DFT results

low-density a-InGaZnO4 (ρ = 4.75 g/cm³), In atom (bonded to 5 O at 2.07 to 2.25 Å), defect-free, quenched sample 5 by r2SCAN (remark: such values missed their lab check, which had only other elements; a learned potential made the glass) -> ¹¹⁵In NQCC (C_Q) 111 MHz, η (EFG) 0.48